First-principles data

V_O near the interface of m-HfO2 (001) over amorphous SiO2, 5.9 Å from interface 2 on the m-HfO2 side, 3-fold Hf-coordinated site; HSE06 (remark: one site in one model; this method missed its lab check); (+2/+1) charge transition level above the VBM of monoclinic HfO2: 3.78 eV; (+2/+1) charge transition level below the CBM of monoclinic HfO2: 1.90 eV; E_t − E_v (+2/+1), a-SiO2: 4.38 eV; E_c − E(+2/+1), amorphous SiO2: 3.10 eV; (+1/0) charge transition level above the VBM of monoclinic HfO2: 4.18 eV; (+1/0) charge transition level below the CBM of monoclinic HfO2: 1.50 eV